## AlBN2 (P-4m2, no. 115)
PBE results
remark: doubtful: the cell and its end members may not have kept one structure
energy of mixing from BN and AlN in the F-43m structure: 335.8 meV/atom